First-principles data

We ran DFT-r2SCAN on Y on Al's site next to Zn on Al's site in wurtzite AlN (space group P63mc) (charge -1) (remark: such values missed their lab check) and found that its ΔE_B(N 1s) w.r.t. perfect bulk (initial-state approx., 1 atom, 1.4 Å from defect center) is -1.15 eV, its ΔE_B(N 1s) w.r.t. perfect bulk (initial-state approx., 1 atom, 2.3 Å from defect center) is -1.03 eV, its initial-state N 1s core-level binding-energy shift relative to the perfect crystal, averaged over 2 atoms 2.5 Å from the defect center is -0.81 eV, its initial-state N 1s core-level binding-energy shift relative to the perfect crystal, averaged over 2 atoms 3.3 Å from the defect center is -0.87 eV, its ΔE_B(N 1s) w.r.t. perfect bulk (initial-state approx., 1 atom, 3.4 Å from defect center) is -0.86 eV and its ΔE_B(N 1s) w.r.t. perfect bulk (initial-state approx., 1 atom, 4.4 Å from defect center) is 0.07 eV.
When an In–F defect pair (In_Ga–F_N) in alpha-gallium mononitride (in the q = +2 charge state) is calculated with DFT-r2SCAN (remark: such values missed their lab check), the initial-state N 1s core-level binding-energy shift relative to the perfect crystal, averaged over 3 atoms 2.6 Å from the defect center is 0.80 eV, the ΔE_B(N 1s) w.r.t. perfect bulk (initial-state approx., 1 atom, 3.0 Å from defect center) is 1.05 eV, the initial-state N 1s core-level binding-energy shift relative to the perfect crystal, averaged over 4 atoms 3.3 Å from the defect center is 0.98 eV, the initial-state N 1s core-level binding-energy shift relative to the perfect crystal, averaged over 2 atoms 3.8 Å from the defect center is 0.93 eV and the initial-state N 1s core-level binding-energy shift relative to the perfect crystal, averaged over 2 atoms 4.0 Å from the defect center is 0.91 eV.